Simulation summary

When the vacancy–S complex (V(O)–S(O)) in monoclinic HfO₂ (in its lowest form at each charge) is calculated with HSE06 (remark: not checked against measurements), the hydrostatic strain-induced shift in formation energy for charge state q = 0 at ΔV/V = -1.5% is 44 meV, the hydrostatic strain-induced shift in formation energy for charge state q = 0 at ΔV/V = +1.5% is -54 meV, the formation energy at -2% (001) biaxial strain relative to the unstrained crystal, q = 0 is 485 meV, the formation energy at +2% (001) biaxial strain relative to the unstrained crystal, q = 0 is -496 meV, the change in defect formation energy at -1% strain under uniaxial stress along [100], charge state 0 is 14 meV and the change in defect formation energy at +1% strain under uniaxial stress along [100], charge state 0 is -23 meV. We ran HSE06 on the Ga–Cl complex (Ga(Si)–Cl(C)) in 4H-SiC (in its lowest form at each charge) (remark: not checked against measurements) and found that its hydrostatic strain-induced shift in formation energy for charge state q = 0 at ΔV/V = -1.5% is 339 meV, its hydrostatic strain-induced shift in formation energy for charge state q = 0 at ΔV/V = +1.5% is -334 meV, its formation energy at -2% (001) biaxial strain relative to the unstrained crystal, q = 0 is 914 meV, its formation energy at +2% (001) biaxial strain relative to the unstrained crystal, q = 0 is -958 meV, its ΔE_form (-1% strain, uniaxial stress ∥ [100], q = 0, most stable orientation) is 149 meV and its ΔE_form (+1% strain, uniaxial stress ∥ [100], q = 0, most stable orientation) is -210 meV.